Computed values

formula & case & functional & remark & q_IAO(F) in the ground state [e] \\
\hline
SiO₂ on (111)-oriented Si & added F atom (bonded to 1 Si at 1.61 Å; 1.8 Å into the amorphous SiO2 from the interface) at a Si dangling bond (backed by two O and one Si) with added F (charge 0; 1.6 Å into the amorphous SiO2 from the interface) in a stack & HSE06 & one small model of the interface & -0.54 \\